When NaBaHgBi (space group F-43m) is calculated with r²SCAN+SOC, the calculated bandgap is 0.60 eV. When Ca2VO4 (space group Pbam) is calculated with DFT-PBEsol, the enthalpy of formation is -2.82 eV per atom. When S substituting for O (4-fold site) in Ba2LaTaO6 (space group C2/m) (16.7% S) is calculated with MN15, the calculated largest spacing between adjacent energy levels near the Fermi level is 5.405 eV and the calculated energy of the lowest unoccupied state relative to the highest occupied state is 5.405 eV. When Pb2Cd2SnS5 (space group R-3m) is calculated with DFT-r2SCAN, the lattice constant a is 4.045 Å and the cell parameter along the c axis is 49.80 Å. We ran rev-vdW-DF2 on Sb2SSe2 (space group C2/m) and found that its reflectance at 589 nm is 60.59 %, its real refractive index (589 nm) is 5.507, its extinction coefficient at 589 nm is 3.682, its real refractive index (193 nm) is 0.929 and its extinction coefficient at 193 nm is 1.386. When a neutral V_Te center (site 1 of 6) in scandium(III) telluride (Sc2Te3) (space group P-1) (40-atom cell, Sc-rich) is calculated with DFT (LDA) (remark: doubtful: it includes the strain energy of another functional's geometry), the formation energy E_f is 1.23 eV. When a Se_P center in HfZrAsP (space group P63mc) (1 in 8) is calculated with r²SCAN+SOC (remark: doubtful: it includes the strain energy of another functional's geometry), the substitutional energy is 0.83 eV. When Sr8AsP5 (space group I-4) is calculated with MGGAC, the DOS within ~0.4 eV of EF is 0.866 states/eV per atom.